Simulation summary

When MnFePt2 (space group P4/mmm) is calculated with GGA-PBEsol, the lattice parameter along the a axis is 3.841 Å, the lattice parameter c is 3.679 Å, the crystallographic density Dx is 15.33 g/cm3 and the mean NN distance is 2.659 Å.

We ran HSE06@PBE on monoclinic InAl2GaS6 (space group Cm) and found that its theoretical direct band gap is 1.867 eV.

When monoclinic In2ScAlN4 (space group Cm) (uniaxially strained by -1% along [100]) is calculated with r2SCAN+rVV10, the hole conductivity effective mass (directional harmonic mean) is 1.270 m₀, the E_strain is 0.816 meV atom⁻¹ and the axial stress under uniaxial loading (tensile positive) is -1.770 GPa.

When hexagonal NbCrAlC (space group P-6m2) ((11-20) in-plane biaxial strain of +2.4%) is calculated with GGA-PBEsol, the density of electronic states g(E) within roughly 0.2 eV on either side of the Fermi level is 0.707 states/eV per atom, the E_strain is 16.78 meV atom⁻¹ and the average in-plane stress (tensile positive) is 8.741 GPa.